When monoclinic P21/c Hf0.75Zr0.25O2 with 12.5% cation-site La doping and 3.12% of O sites vacant for charge compensation (fully relaxed Hf21Zr7La4O62 supercell, one special quasi-random structure) is calculated with HSE06, the mean static permittivity (at fixed strain) is 18.8, the lowest principal static permittivity (at fixed strain) is 16.5, the middle principal static permittivity (at fixed strain) is 19.2 and the highest principal static permittivity (at fixed strain) is 20.9.
When an isolated pair of neutral F and Sb atoms (lowest electronic state found, head-on collision, by centre-of-mass energy) is calculated with scalar-relativistic PBE0 (remark: not checked against measurements), the distance of closest approach (at 1 eV) is 1.482 Å, the distance of closest approach (at 3 eV) is 1.433 Å, the distance of closest approach (at 10 eV) is 1.321 Å, the distance of closest approach (at 30 eV) is 1.162 Å, the distance of closest approach (at 100 eV) is 0.941 Å and the distance of closest approach (at 300 eV) is 0.704 Å.
We ran r²SCAN+rVV10 on w-ZnO with 8.33% Ga and 4.17% compensating vacancies on the cation sublattice (zero pressure, one Zn42Ga4O48 SQS, single-domain state) (remark: not checked against measurements) and found that its piezoelectric constant e33 is 1.34 C/m², its piezoelectric constant e31 is -0.65 C/m², its piezoelectric constant e15 is -0.50 C/m² and its piezoelectric constant e31,f of a clamped film is -1.35 C/m².
When the reaction MoCl5 → MoCl4* + Cl* on clean amorphous HfO2 (supercell area 1.19 nm², p_gas = 10 Pa) is calculated with transition-state theory on HSE06-D3(BJ)//r²SCAN+rVV10 (remark: r2SCAN+rVV10 missed its lab check on sticking probabilities; an upper limit; no saddle was found; one patch of a glass that a learned potential made), the log10 of the reaction probability per collision (250 °C) is 0.0.
When borosilicate glass with four B for every 15 Si, containing one interstitial Li atom (q = 0, cell-to-cell mean) is calculated with r2SCAN (remark: the glass is a bond-switching model; charge or spin leaves the guest in some cells), the Bader charge of Li (at the transition state of migration) is 0.92 e, the net spin moment (at the transition state of migration) is 1 μB, the distance from Li to its nearest atom (at the transition state of migration) is 1.90 Å and the strain energy of the glass (at the transition state of migration) is 3.14 eV.
When the SiF(OH) + OH dissociation channel of the isolated SiF(OH)2 molecule is calculated with ωB97M-V//ωB97X-D3(BJ) (remark: not checked against measurements), the bond dissociation energy at 0 K is 3.19 eV.
We ran ωB97X-D3(BJ) on gaseous ReCl (name: rhenium monochloride) (remark: a ground state's spin is unsure) and found that its Hirshfeld charge on the Re atom is 0.15 e, its Hirshfeld charge on the Cl atom is -0.15 e, its Hirshfeld spin population on the Re atom is 3.81 and its Hirshfeld spin population on the Cl atom is 0.19.
When an In atom (bonded to 5 O at 2.02 to 2.26 Å) in amorphous phase of In-Ga-Zn-O with 1:1:4 cation stoichiometry (no defects, quench #2) is calculated with r²SCAN with semicore states (remark: such values missed their lab check, which had only other elements; a learned potential made the glass), the quadrupole coupling C_Q of ¹¹⁵In is -167 MHz.
When beta-ZrSi in Cmcm is calculated with TASK (remark: not checked against measurements), the product ρλ of resistivity and mean free path (constant mean free path, along a) is 26.3 ×10⁻¹⁶ Ω m², the product ρλ of resistivity and mean free path (constant mean free path, along b) is 24.3 ×10⁻¹⁶ Ω m², the product ρλ of resistivity and mean free path (constant mean free path, along c) is 20.9 ×10⁻¹⁶ Ω m² and the product ρλ of resistivity and mean free path (constant mean free path, averaged over directions) is 23.6 ×10⁻¹⁶ Ω m².
When thermal ALD of Rh on Rh(111) from RhCp(CO)2, then H2O (doses: 10 Pa for 2 s then 100 Pa for 10 s, with 5 s purges) is calculated with a mean-field microkinetic model on rev-vdW-DF2 (worse than guessing on published processes) (remark: this model missed its lab check; the model has no sink for the precursor's carbon, so any that stays limits growth; no sign that the precursor is stable; rests on which adsorbates are assumed to crowd each other; the precursor may go on decomposing, so the real window may end far lower; the film may be impure; near this end, the cycles swing, perhaps falsely, and their mean is taken), the highest temperature of the ALD window (scanned from 50 to 400 °C) is 400 °C.
When an isolated pair of neutral Mg and Kr atoms (lowest electronic state found, relative to the separate atoms) is calculated with scalar-relativistic Hartree-Fock (remark: not checked against measurements), the interaction energy (1.1 Å apart) is 64.00 eV, the interaction energy (1.2 Å apart) is 46.08 eV, the interaction energy (1.3 Å apart) is 33.06 eV, the interaction energy (1.4 Å apart) is 23.60 eV, the interaction energy (1.5 Å apart) is 16.83 eV and the interaction energy (1.6 Å apart) is 12.06 eV.
We ran CCSD(T)//ωB97X-D3(BJ) on the gas-phase ligand-exchange reaction PtCl2(CO)2 + SiH2Cl2 → PtHCl(CO)2 + SiHCl3 (remark: not checked against measurements; its basis overbinds saddles with such heavy atoms, so the barrier is probably too low) and found that its activation enthalpy at 298 K (from separated reactants, singlet path) is 104.9 kJ/mol.
We ran ωB97M-V/C-PCM//B3LYP-D4 with no outer waters and a literature proton hydration energy on the aqueous-phase deprotonation [Ru(NH3)(H2O)5]³⁺ → [Ru(NH3)(OH)(H2O)4]²⁺ + H⁺ (remark: the same calculation in ωB97M-V/SMD missed its lab check) and found that its pKa at 25 °C is -13.3.
We ran transition-state theory on optB88-vdW//r²SCAN+rVV10 (no better than guessing on published processes) on the initial uptake of MoCl5 after the inhibitor butylphosphonic acid (100 Pa; a layer with a one-molecule gap in each cell wherever it stays) on bare Mo(110) surface relative to amorphous HfO2 with 6.7 OH nm⁻² (precursor pressure of 10 Pa) (remark: r2SCAN+rVV10 missed its lab check on sticking probabilities; first steps on ideal surfaces, not a film's selectivity; one patch of a glass that a learned potential made; this approach missed its lab check on selectivity; uptake on HfO2 is rough) and found that its log10 of the uptake rate on Mo(110) over that on HfO2 (250 °C) is 0.0.
We ran ωB97M-V/SMD//B3LYP-D4 on the aqueous cleavage of the Si-H bond of Si(BH3⁻)(SiH3)(OH)-H (a cluster model of silicon with boron) by OH⁻ (3 extra explicit H2O, [etchant] = 1 M, associative pathway) (remark: this method missed its lab check; continuum solvation is poor at so high a charge) and found that its gas-phase electronic part of the Gibbs energy barrier at 25 °C is 246.1 kJ/mol, its continuum solvation part of the Gibbs energy barrier at 25 °C is -233.5 kJ/mol, its zero-point part of the Gibbs energy barrier at 25 °C is 6.8 kJ/mol, its thermal enthalpy part of the Gibbs energy barrier at 25 °C is -3.5 kJ/mol and its entropic (-TΔS) part of the Gibbs energy barrier at 25 °C is 60.1 kJ/mol.
We ran PBE0-D3(BJ) on gaseous BI and found that its B-I distance (centre to ligand) is 2.133 Å, its intrinsic atomic orbital charge on the central B is -0.15 e and its Bader charge on the central B is 0.30 e.
We ran r²SCAN+rVV10//rev-vdW-DF2 on NH2N adsorbed on Ni(111) (remark: the same calculation in rev-vdW-DF2 missed its lab check) and found that its formation energy (against NH3(g) and H2(g)) is 1.21 eV.
We ran transition-state theory on rev-vdW-DF2//r²SCAN+rVV10 on the reaction [C5H9O2]* + MoCl5 → Cl* + [C5H9O2]MoCl4* at a full inhibitor layer of pivalic acid (bound by tBuCOOH → C5H9O2* + ½ H2; 3.9 per nm²), less one molecule per cell, on bare TiN(100) (1.78 nm² cell, gas at 10 Pa) (remark: not checked against measurements; each molecule is taken to wait as the bound ion; from a constrained structure, not a true saddle; the adsorbed precursor is ionized, so this holds only at about one per cell; with estimated vibrations) and found that its log10 of the rate constant of the reaction from the adsorbed state in s⁻¹ (400 °C) is -11.3.
We ran r²SCAN+rVV10 on the removal of one surface atom as Mo(g) on initially bare Mo(100), after adsorbing 15.2 F per nm² (0.79 nm² cell) (remark: not checked against measurements; an upper bound; r2SCAN+rVV10's magnetism here may be an artefact) and found that its removal energy (at the easiest site found, with any ligands taken from the surface) is 7.30 eV.
When a sodium interstitial defect in Si-I (q = +1, defect density 1×10²⁰ cm⁻³, without phonon-carrier scattering) is calculated with PBEsol (partly with r²SCAN force constants) + T-matrix and Boltzmann transport (remark: the same calculation in r2SCAN missed its lab check on dopants that give free carriers), the lattice thermal conductivity at 300 K (free paths limited by boundaries to 20 nm) is 11.7 W/(m K), the lattice thermal conductivity at 300 K (free paths limited by boundaries to 100 nm) is 23.7 W/(m K) and the lattice thermal conductivity at 300 K (free paths limited by boundaries to 1000 nm) is 46.0 W/(m K).
When an inhibitor layer of (diethylamino)trimethylsilane (bound by SiMe3(NEt2) + H* → SiC3H9* + C4H11N) on amorphous SiO2 with 4.1 OH per nm² (1.45 nm² cell, 0.7 molecules per nm²) is calculated with r²SCAN+rVV10 (remark: one patch of a glass that a learned potential made; the slab has a lower form), the highest occupied level of the slab (relative to vacuum) is -7.62 eV and the lowest unoccupied level of the slab (relative to vacuum) is -1.82 eV.
When the coherent twin boundary with (111) as the twin plane in cubic gallium phosphide GaP in #216 (twin of rotation type, equibiaxial in-plane tensile strain of 2%) is calculated with r2SCAN, the expansion normal to the fault is 0.021 Å and the step in an electron's potential energy across the fault (going towards the cation face) is 0.002 eV.
When the loss of one H atom from adsorbed CH2C(O)CHC(CH2)O to the Ru(10-11) surface, leaving CH2C(O)CHC(CH)O* and H* is calculated with r²SCAN+rVV10//rev-vdW-DF2 (remark: not checked against measurements), the reaction energy (each species adsorbed separately) is 0.07 eV.
When the gas-phase reaction GaMe2Cl → GaMeCl + Me is calculated with PBE0-D3(BJ), the Ga-C distance to the leaving ligand in the reactant is 1.942 Å, the total Wiberg-Mayer bond order to the leaving ligand is 0.88, the relaxed force constant of the bond that breaks is 244 N/m, the Bader charge on the leaving ligand in the reactant is -0.37 e and the electronic dissociation energy to unrelaxed fragments is 353 kJ/mol.
We ran r2SCAN on an O atom (bonded to 2 Ga and 1 Zn at 1.81 to 1.99 Å) in amorphous ternary oxide containing gallium and zinc in a mole ratio of 5 to 1 (no defects, quench #2) (remark: such values missed their lab check; a learned potential made the glass) and found that its quadrupole coupling C_Q of ¹⁷O is 5.61 MHz and its field-gradient asymmetry η is 0.48.
When MoCl5 adsorbed on a full inhibitor layer of trimethylamine (bound by NMe3 → C3H8N* + ½ H2; 3.4 per nm²), less one molecule per cell, on bare W(110) surface (1.48 nm² of surface per supercell) is calculated with rev-vdW-DF2//r²SCAN+rVV10 (remark: not checked against measurements), the molecular adsorption energy (negative if bound) is -4.07 eV.
We ran optB88-vdW//rev-vdW-DF2 on the reaction H2O* + O* → 2 OH* on Pt(111) (remark: the same calculation in rev-vdW-DF2 missed its lab check; the top lies below the separated reactants or products) and found that its activation barrier from the separately adsorbed reactants is 0.35 eV.
We ran ωB97M-V//ωB97X-D3(BJ) on the gas-phase dissociation SnCl4(OH2)⁺ → SnCl3(OH2)⁺ + Cl (remark: not checked against measurements) and found that its dissociation energy at 0 K is 0.52 eV.
We ran r²SCAN ΔSCF on HSE06 geometries on an O atom (bonded to 2 Al at 1.75 to 1.91 Å and 1 Ga at 2.00 Å; 4.4 Å from the defect's centre; 2.5 Å into the amorphous Al2O3 from the interface) at an As vacancy (charge +1; 1.9 Å into the In0.5Ga0.5As from the interface) in a stack of overlayer of Al2O3 on (001)-oriented In0.5Ga0.5As terminated by cations (remark: atoms' shifts narrowly missed their lab check; one small model of the interface; the alloy is an ordered stand-in) and found that its core-level O 1s binding-energy shift (relative to the mean line inside the amorphous Al2O3 without the defect) is -0.60 eV.
We ran r²SCAN ΔSCF on r²SCAN+rVV10 geometries on a C atom (in C5H7O2, which has no bond to the surface; bonded to H and 2 C) of reacted acetylacetone (enol) (split into C5H7O2 (with no bond to the surface) and H (on N)) on β-Si3N4 (0001) facet functionalized with NH2 at 6.0/nm² and NH at 6.0/nm² (at a coverage of 0.67/nm²) (remark: its lab check passed, but had no case like this; other products may be lower) and found that its core-level C 1s binding energy (from the vacuum level of the adsorbate-free surface, calibrated to one measured line) is 287.65 eV.
We ran PBEsol (partly with r²SCAN force constants) + T-matrix and Boltzmann transport on interstitial Fe in α-Al2O3 in R-3c (charge +2, no free-carrier scattering, 1e20 defects/cm³, averaged over directions) (remark: the same calculation in r2SCAN missed its lab check on dopants that give free carriers; the defect's scattering is probably a little low) and found that its reduction of the lattice thermal conductivity at 300 K is 21 % and its added thermal resistivity at 300 K is 7.3 m K/kW.
When the aqueous cleavage of the Si-Si bond of Si(SiH3)(PH2)(OH)-SiH3 (a cluster model of silicon with phosphorus) by HF (3 further explicit waters, etchant at 1 mol/L, an alternative to the lowest path found, associative path) is calculated with DLPNO-CCSD(T)/CBS//B3LYP-D4 plus ωB97M-V/SMD solvation (remark: this method missed its lab check), the Gibbs energy barrier at 25 °C (largest rise from the reactants or any minimum reached first) is 109.4 kJ/mol.